Simulation summary

## rhombohedral Co3S8 (R-3, #148)
r2SCAN results
rigidity modulus: 67 GPa
Young's modulus of elasticity: 164 GPa

## rhombohedral Y2Zn17 (R-3m, #166)
r2SCAN results
rigidity modulus: 62.8 GPa
Young's modulus of elasticity: 155 GPa

## monoclinic La2Al2Ge3 (C2/m, #12)
r2SCAN results
rigidity modulus: 38 GPa
Young's modulus of elasticity: 97 GPa

## orthorhombic LuCoGe (Pnma, #62)
r2SCAN results
rigidity modulus: 74 GPa
Young's modulus of elasticity: 181 GPa

## cubic La3TlC (Pm-3m, #221)
r2SCAN results
rigidity modulus: 39 GPa
Young's modulus of elasticity: 96 GPa

## rhombohedral TlAg6F12 (R-3, #148)
r2SCAN results
rigidity modulus: 12 GPa
Young's modulus of elasticity: 35 GPa

## orthorhombic La6CoSn2 (Amm2, #38)
r2SCAN results
rigidity modulus: 23 GPa
Young's modulus of elasticity: 59 GPa

## orthorhombic CaIrSn2 (Cmcm, #63)
r2SCAN results
rigidity modulus: 44 GPa
Young's modulus of elasticity: 112 GPa

## tetragonal Al2BiSb (I-42d, #122)
r²SCAN+rVV10 results
rigidity modulus: 29 GPa
Young's modulus of elasticity: 74 GPa

## alpha-Zr2O(PO4)2 (C2/m, #12)
r2SCAN results
rigidity modulus: 50 GPa
Young's modulus of elasticity: 125 GPa

## cubic MgS (F-43m, #216)
r2SCAN results
rigidity modulus: 21 GPa
Young's modulus of elasticity: 57 GPa

## triclinic Sc11Nb3O24 (P1, #1)
r²SCAN+rVV10 results
rigidity modulus: 82 GPa
Young's modulus of elasticity: 214 GPa

## K2AuSb (Cmcm)
r2SCAN results
rigidity modulus: 9 GPa
Young's modulus of elasticity: 23 GPa

## orthorhombic Ba3Ga2Ge2 (Immm, #71)
r2SCAN results
rigidity modulus: 24 GPa
Young's modulus of elasticity: 59 GPa

## Mg2ZnSeS2 (Cmc21)
r²SCAN+rVV10 results
rigidity modulus: 22 GPa
Young's modulus of elasticity: 60 GPa

## trigonal HfMn3 (P3m1, #156)
r2SCAN results
rigidity modulus: 83 GPa
Young's modulus of elasticity: 187 GPa